Compound	Space group	Case	Theory	Remark	Result
clean Cu(111)	-	C atom (bonded to 3 H and P; one of 3 alike) of intact adsorbed PMe3, 1.14 nm⁻² coverage	r²SCAN ΔSCF on r²SCAN+rVV10 geometries	not checked against measurements; the hole is probably overscreened in this small cell	core-level C 1s binding-energy shift (relative to C bonded to 3 H and P in gaseous PMe3, after adding the adsorbate-free surface's work function) -0.50 eV; final-state (screening) part of the C 1s shift (relative to C bonded to 3 H and P in gaseous PMe3, after adding the adsorbate-free surface's work function) -2.07 eV
clean Ru(0001)	-	tricarbonyl(trimethylenemethane)ruthenium adsorbed on a full inhibitor layer of benzotriazole (bound by benzotriazole → C6H5N3*; 1.9 per nm²), less one molecule per cell,, A = 1.57 nm², P = 10 Pa	transition-state theory on rev-vdW-DF2//r²SCAN+rVV10	not checked against measurements; with estimated vibrations	log10 of the fractional coverage of physisorbed or chemisorbed intact molecules in equilibrium with the gas at 250 °C, not counting reactions 0.0
α-cristobalite SiO2(101) with 4.9 single silanols per nm²	-	etch step (*O)3SiBr + HCl(g) → (*O)2SiBrCl + *OH (HCl breaking the Si-O back bond), 1.63 nm² cell	r²SCAN+rVV10	charges from the smooth valence density	q$_{Bader}$(reacting O) at the TS -1.52 e; q$_{Bader}$(reacting Si) at the TS 3.03 e; q$_{Bader}$(reacting Cl) at the TS -0.73 e; q$_{Bader}$(reacting H) at the TS 0.67 e
gaseous ZnMe(OPh)	-	name: methyl(phenoxo)zinc	binary-encounter-Bethe (BEB) theory on Hartree-Fock orbitals with an ωB97M-V threshold	not checked against measurements	peak electron-impact TICS 19.3 Å²; electron energy at the ionization cross section maximum 78 eV
Si(111):H with one H per top Si	-	etch step (*Si)SiF3 + H2O(g) → *SiH + SiF3(OH)(g) (H2O breaking the last Si-Si back bond), cell area 1.15 nm²	transition-state theory on ωB97M-V//r²SCAN+rVV10 with a CCSD(T) cluster correction	r2SCAN+rVV10 missed its lab check on barriers	log10 of the pseudo-first-order rate constant in s⁻¹ per free site, from the gas at 1 Torr and 25 °C -22.8; log10 of the pseudo-first-order rate constant in s⁻¹ per free site, from the gas at 1 Torr and 250 °C -12.0; log10 of the pseudo-first-order rate constant in s⁻¹ per free site, from the gas at 1 Torr and 600 °C -6.1; log10 of the first-order rate constant in s⁻¹ for reaction of the adsorbed reactant at 25 °C -16.1; log10 of the first-order rate constant in s⁻¹ for reaction of the adsorbed reactant at 250 °C -4.4
half-monolayer (2×1)-O structure on Mo(110), with O in threefold-coordinated hollows, after adsorbing F at an areal density of 7.2 × 10¹⁴ cm⁻²	-	cell area 1.12 nm²	RPBE//r²SCAN+rVV10	a rebuilt layer, which a real surface needn't reach; r2SCAN+rVV10 missed its lab check on level shifts	φ 5.58 eV; Δφ vs. the unmodified surface 0.69 eV
formation of the IrI⁺/O⁻ ion pair in electron collisions with free IrOI molecules	-	-	PBE0-D3(BJ)//ωB97X-D3(BJ)	not checked against measurements; a ground state's spin is unsure	thermodynamic energy threshold E$_{thr}$ at 0 K 11.92 eV
rock salt Ga0.75Sc0.25N with Y on 2.08% of the cation sites	-	stress-free, one quasi-random Ga35Sc12YN48 cell	r²SCAN+rVV10	-	Bader charge of Ga (average) 1.71 e; Bader charge of Sc (average) 1.92 e; Bader charge of Y (average) 2.00 e; Bader charge of N (average) -1.77 e
gas-phase reaction Ru(dmpd)2 → Ru(dmpd) + dmpd	-	dmpd: 2,4-dimethylpentadienyl	rev-vdW-DF2//PBE0-D3(BJ)	not checked against measurements	Δ$_r$H(298 K) 444.0 kJ/mol
SiCl$_3$CH$_3$ adsorbed on the Ni/Si-terminated NiSi(111) surface	-	-	detailed balance with unit sticking on r²SCAN+rVV10//rev-vdW-DF2	the same calculation in rev-vdW-DF2 missed its lab check on binding energies	log10 of the thermal desorption rate constant k$_{des}$ in s⁻¹ at 200 °C 11.7; log10 of the thermal desorption rate constant k$_{des}$ in s⁻¹ at 300 °C 12.3; log10 of the thermal desorption rate constant k$_{des}$ in s⁻¹ at 400 °C 12.8
the reaction Ti(HN(CH3)2)(NH2)* → Ti(NH2)* + HN(CH3)2* on N/Ti-terminated TiN(100)	-	-	RPBE//rev-vdW-DF2	-	activation energy (E$_a$) relative to the adsorbed reactant state 1.01 eV
amorphous HfO$_2$ with a surface OH density of 6.7 nm⁻²	-	N atom (bonded to 3 C, and to Hf of the surface) of intact adsorbed NMe3, 0.84 nm⁻² coverage	PBEsol ΔSCF on r²SCAN+rVV10 geometries	not checked against measurements; one small patch, and a learned potential made the glass	core-level N 1s binding-energy shift (relative to N bonded to 3 C in gaseous NMe3) -0.19 eV
low-density amorphous InGaZnO$_4$ (5.24 g/cm³)	-	Ga atom (bonded to 4 O at 1.83 to 1.88 Å), defect-free quenched configuration #8	LAK on r²SCAN geometries	such values missed their lab check; a learned potential made the glass	NQCC C_Q for Ga-71 12.6 MHz
electron-attachment-induced cleavage of vapor-phase MnCl(CO)2 into neutral Mn(CO)2 and the atomic chlorine anion	-	-	CCSD(T)//ωB97X-D3(BJ)	not checked against measurements; spin-contaminated	thermodynamic energy threshold E$_{thr}$ at 0 K 0.75 eV
GeBr$_2$ + F⁻ channel of DEA to gaseous GeFBr$_2$	-	-	CCSD(T)//ωB97X-D3(BJ)	not checked against measurements	thermodynamic energy threshold E$_{thr}$ at 0 K -0.07 eV
atomic H on the stepped Ir(211) surface	-	most favorable site of the most weakly adsorbed atom at a surface coverage of 9.6 H atoms per nm² (7 per supercell), the rest left on the surface	rev-vdW-DF2	-	maximum displacement of a substrate atom due to all H atoms in the supercell 0.07 Å; E$_{strain}$ of the host lattice (whole cell, due to all H atoms) 0.14 eV
unimolecular decomposition ZnHF⁻ → H + ZnF⁻ in vacuum	-	-	ωB97M-V//ωB97X-D3(BJ)	not checked against measurements	dissociation energy at 0 K 1.56 eV
freestanding ZrO$_2$ membrane with (010) faces and 6 cation layers, derived from the monoclinic P21/c polymorph	-	surface loading of 2 H$_2$O for every 27 Å² of each face	PBEsol on r²SCAN+rVV10 geometries	not checked against measurements; sensitive to the arrangement of H	unsigned vacuum potential jump ΔV$_{vac}$ between opposite faces 0.54 eV
gaseous CrS3	-	name: chromium trisulfide	B2GP-PLYP-D3(BJ)//ωB97X-D3(BJ)	not checked against measurements	first vertical ionization energy 9.82 eV; adiabatic ionization potential with rearrangement of the cation 7.80 eV; EA_ad 3.48 eV
Cu$_2$O(100) with a bridging OH density of 5.6 nm⁻², as a model of the native oxide on Cu	-	reaction [C5H7O2]* + HfCl4 → Cl* + [C5H7O2]HfCl3* at a full inhibitor layer of acetylacetone (enol) (bound by Hacac + OH* → C5H7O2* + H2O; 2.8 per nm²), A = 1.43 nm², P = 10 Pa	transition-state theory on rev-vdW-DF2//r²SCAN+rVV10	not checked against measurements; a product has no bond to the surface, and might desorb; from a constrained structure, not a true saddle; other bonds change too; with estimated vibrations	log10 of the backward rate constant (s⁻¹) at 250 °C 0.8
first intermediate in the aqueous cleavage of the Al-O bond of Al(OH)2(H2O)-OSi(OH)3 (a cluster model of a silicate of Al) by HF2⁻ with NH4⁺	-	3 further explicit waters, etchant at 1 mol/L, its parts already together, a path on which the metal first binds the new group; at this point: with the bond whole and a new group other than water on the metal	B3LYP-D4/C-PCM	-	Al-O bond distance (bond to the leaving group) 1.742 Å; Al–F distance to the incoming group 1.697 Å; angle between the newly formed bond and the leaving-group bond 111 deg
Bi$_2$CuZr$_6$	P$\bar{6}$2m	r2SCAN-relaxed structure	LAK	-	Fermi velocity averaged over the Fermi surface 3.20 ×10⁵ m/s
4H-CSi	-	oxygen atom occupying a carbon lattice site adjacent to a carbon-site vacancy, 4H polytype, charge -1, spin 1/2, on the hexagonal site of C and the quasi-cubic site of C, about Cs symmetry, nucleus: O with 3 Si at 1.81 to 1.85 Å, part of the defect, 2.83 Å from the atom with the most spin	r²SCAN on HSE06 geometries	-	e²qQ/h for ¹⁷O 6.67 MHz; integrated spin magnetization in the atom's Voronoi volume 0.031 electrons
gaseous Ru(C6H6)(chd)	-	name: (benzene)(1,3-cyclohexadiene)ruthenium	PBE0-D3(BJ)//ωB97X-D3(BJ)	not checked against measurements; more diffuse functions might bind the anion more; the ion is at best metastable	EA_ad -0.55 eV; anion vertical electron detachment energy (VEDE) 0.26 eV